First-principles data

With HSE06 ΔSCF on r²SCAN+rVV10 geometries, we obtain for an In atom (in C10H14InO4; bonded to 4 O, and to 2 O of the surface) of the adsorbed product of the step O-H* + In(acac)3 → O-In(acac)2* + Hacac on hydroxylated wurtzite ZnO(0001), with 5.6 bridging OH per nm² (coverage 0.92 per nm²) (remark: its lab check passed, but had no case like this; the slab has an unscreened polarization field; the slab's own field lowers the top's lines by roughly 0.2 eV against the substrate's; its calibration, in a metal, may not carry over; the product may have lower forms) an In 3d5/2 binding energy (referenced to the vacuum level of the adsorbate-free surface, calibrated to one measured line) of 447.86 eV.

Calculations on the reaction WO2Cl2(g) + 2 H2(g) + 2/3 NH3(g) → W(s) + 1/3 N2(g) + 2 HCl(g) + 2 H2O(g) with CCSD(T) with measured sublimation enthalpies yield a ΔHr at 298 K of 0.75 eV.

With r²SCAN+rVV10//rev-vdW-DF2, we obtain for NH2 adsorbed on Rh(211) precovered with 1.7 (MeCp) per nm² (1.78 nm² cell) (remark: the same calculation in rev-vdW-DF2 missed its lab check on clean surfaces; the layer has a lower arrangement that the search missed; the slab's lower magnetic state isn't used) a formation energy relative to NH₃(g) and H₂(g) of -1.00 eV.

With RPBE ΔSCF on r²SCAN+rVV10 geometries, we obtain for a C atom (in C4F2; bonded to C, and to 4 Ta of the surface) of reacted hexafluorobutadiene (split into 4 × F (on Ta) and C4F2 (on Ta)) on bare Ta(110) (coverage 0.81 per nm²) (remark: not checked against measurements; other products may be lower) a C 1s CLS (reference: C bonded to 2 F and C in C₄F₆ gas, adsorbate-free surface WF added) of -7.96 eV.

Calculations on a Ga atom (bonded to 4 O at 1.84 to 1.87 Å) in amorphous In-Ga-Zn oxide (In:Ga:Zn = 1:4:1) (defect-free, quenched sample 3) with r²SCAN with semicore states (remark: such values missed their lab check; a learned potential made the glass) yield a ⁷¹Ga quadrupole coupling constant (C_Q) of -21.6 MHz.

Calculations on WCl₅ on the OH/H-terminated Si₀.₅Ge₀.₅(100) surface (OH on each dimer's Si, H on its Ge, on alternate sides of the row) (0.82 intact molecules per nm²) with r²SCAN+rVV10 (remark: the gap nearly closes, so it's sensitive to the cell and method; one random arrangement of the alloy) yield a surface preparation energy (distortion to the adsorption geometry) of 0.24 eV, an adsorbate distortion energy of 0.57 eV, an E_int between the deformed adsorbate and surface of -2.16 eV, an Ec^nl contribution to E_ads of -0.48 eV, a zero-point energy change upon adsorption (ΔZPE) of 0.02 eV and a maximum adsorbate vibrational wavenumber (harmonic approximation) of 390 cm-1.

Calculations on interstitial C at the C core of the 90° Shockley partial in C1 Si1 (F4̄3m) (Burgers vector 1/6⟨112⟩, line along ⟨110⟩, glide plane (111), core structure: glide set, with the double-period reconstruction, one defect per 12.3 Å of line) with DFT (r2SCAN) (remark: not checked against measurements) yield a 0/-1 charge-state transition energy at the dislocation core, referenced to the bulk valence band edge of 1.64 eV, a (+2/+1) transition level above the bulk valence band maximum for the defect in bulk material of 0.69 eV and a (+1/0) transition level above the bulk valence band maximum for the defect in bulk material of 1.31 eV.

With binary-encounter-Bethe (BEB) theory on Hartree-Fock orbitals with an ωB97M-V threshold, we obtain for gaseous SnMe2(OMe)2 (name: dimethoxodimethyltin) (remark: this method missed its lab check) a maximum total electron-impact ionization cross section of 17.8 Å².